formula, symmetry, method, result
TiNi₆Al intermetallic, "P4/mmm, No. 123", r2SCAN, density 7.88 g/cm³; energy above competing phases 89 meV/atom; cohesive energy 4.89 eV/atom
Sc₂Zn₃Al intermetallic, "R3̄m, No. 166", PBE, density 5.02 g/cm³; energy above competing phases 9 meV/atom; cohesive energy 2.89 eV/atom; states at Fermi level 0.94 per eV per atom